GaSb (F-43m), B_Ga at the Sb core of the 90° Shockley partial dislocation, Burgers vector 1/6⟨112⟩, line along ⟨110⟩, glide plane (111), core structure: glide set, with the double-period reconstruction, one defect per 17.3 Å of line; r²SCAN; shortest interatomic distance to B at the core in charge state 0 2.33 Å; Löwdin Q(B), core site, charge state 0 -0.64 e; distance from the dislocation core center to the most stable site, q = 0 4.8 Å; percentage excess in Voronoi volume, in the pristine core, at its preferred site in charge state 0 -3.4 %